Simulation summary

At the r²SCAN level, Sr2Ni5Si4 (strontium nickel silicide) in C2/m, No. 12 (remark: metallic, and in good metals electrons carry most of the heat) shows a K/G of 1.83, a longitudinal sound velocity of 4.95 km s⁻¹, a transverse sound velocity of 2.79 km s⁻¹, a Debye velocity of 3.10 km s⁻¹, a ΘD of 360 K and a minimum lattice contribution to the thermal conductivity of 0.89 W m⁻¹ K⁻¹.